DFT-r2SCAN run on tetragonal ordered Y3Mg0.5Zn0.5 in I4/mmm finished: Re ε_r at 633 nm wavelength = -2.2, ε_2 at 633 nm = 14
DFT-r2SCAN run on tetragonal ZrZn2Si in P4/mmm finished: Re ε_r at 633 nm wavelength = 8.6, ε_2 at 633 nm = 19